{"formula": "an O vacancy in a stack of amorphous SiO2 between TaN(001) electrodes with 4.0 more O per nm²", "case": "7.6 Å from the electrode's outer plane at interface 1, in the amorphous SiO2, at a site bonded to 2 Si, 8.0×10¹³ per cm²", "xc": "LAK", "remark": "one site in one model; in the electrode's N vacancy, the O ends in a void beside the site; not checked against measurements", "scavenging energy for moving this site's O to an interstitial site inside the electrode (negative = favourable) [eV]": 3.96, "O scavenging energy, site to pre-existing electrode N vacancy (negative if favorable) [eV]": 4.28}